DFT results

crystal & system & method & remark & result \\
\hline
loss of one H atom from adsorbed C$_2$H$_5$ to the Ru(10-11) surface, leaving C$_2$H$_4$* and H* & - & rev-vdW-DF2 & not checked against measurements & reaction energy with each species adsorbed separately -0.48 eV \\
OH-terminated amorphous SiO$_2$ (4.1 OH nm⁻²) & reaction [C2F3O2]* + Ru(EtCp)2 → EtCp* + [C2F3O2]Ru(EtCp) (Ru(EtCp)2 = bis(ethylcyclopentadienyl)ruthenium) at a full inhibitor layer of CF3COOH (bound by CF3COOH + OH* → C2O2F3* + H2O; 3.4 per nm²), less one molecule per cell,, supercell area of 1.45 nm² & HSE06-D3(BJ)//r2SCAN+rVV10 & not checked against measurements; one patch of a glass that a learned potential made; the separated products may be too high; the slab has a lower form & ΔE$_{rxn}$ (separated reactants → separated products) 2.72 eV \\
OH-terminated amorphous Al$_2$O$_3$ (7.2 OH nm⁻²) & reaction [CHO2]* + Mo(CO)6 → [CHO2]Mo(CO)5* + CO at a full inhibitor layer of HCOOH (bound by HCOOH + OH* → CHO2* + H2O; 4.5 per nm²), less one molecule per cell,, supercell area of 1.11 nm² & ωB97M-V//r2SCAN+rVV10 & not checked against measurements; one patch of a glass that a learned potential made; the slab has a lower form & reaction energy to the adsorbed products, relative to the separated reactants 0.00 eV; ΔE$_{rxn}$ (separated reactants → separated products) 0.02 eV \\
reaction of adsorbed cyclo[C(CHCH)CHCHCHCHCH] with adsorbed O to adsorbed cyclo[C(CHC)CHCHCHCHCH] and OH on Mo(111) & - & r2SCAN+rVV10//rev-vdW-DF2 & not checked against measurements & reaction energy with each species adsorbed separately 0.08 eV \\